## calcite-type aluminium orthoborate (R-3c)
r2SCAN meta-GGA results
G: 153 GPa
tensile modulus: 375 GPa

## ScMoF6(100) (Fm-3m)
r2SCAN meta-GGA results
ionization potential: 6.06 eV

## Sc4Se5 (I4/mmm)
r²SCAN+rVV10 results
crystallographic density Dx: 4.75 g/cm³
energy above the lowest-energy combination of other phases: 145 meV/atom
cohesion energy: 5.20 eV/atom
total density of states (TDOS) at EF: 0.35 per eV per atom

## LiSnPS (Pca21)
G0W0 from r²SCAN results
calculated Eg,dir − Eg (G0W0, no excitonic effects): 0.00 eV

## PbSi6 (P-3m1)
r2SCAN meta-GGA results
total density of states (TDOS) at EF: 0.09 per eV per atom

## SnGe (F-43m)
r2SCAN meta-GGA results
crystallographic density Dx: 5.52 g/cm³
energy above the lowest-energy combination of other phases: 30 meV/atom
cohesion energy: 3.54 eV/atom
total density of states (TDOS) at EF: 0.00 per eV per atom

## TiIn2Ge (P21/c)
r2SCAN meta-GGA results
crystallographic density Dx: 6.76 g/cm³
cohesion energy: 3.64 eV/atom
total density of states (TDOS) at EF: 0.43 per eV per atom

## InGaIrS5 (P2/m), no spin
r²SCAN+rVV10 results
crystallographic density Dx: 5.73 g/cm³
cohesion energy: 4.23 eV/atom

## Cr2NiIn (C2/m)
r2SCAN meta-GGA results
E_f: -0.06 eV/atom

## Al3P3N8 (P4332)
HSE06 hybrid DFT results
net magnetic moment μ: 0.00 μ_B/atom

## La2Re3O9 (P63/m)
HSE06 hybrid DFT results
largest atom-resolved magnetic moment: 1.34 μB
magnetisation μ0M: 0.00 T
energy change from FM to the most stable non-FM ordering: -131 meV per magnetic atom

## Ag2ZnSiS4 (I-4)
r²SCAN+rVV10 results
net magnetic moment μ: 0.00 μ_B/atom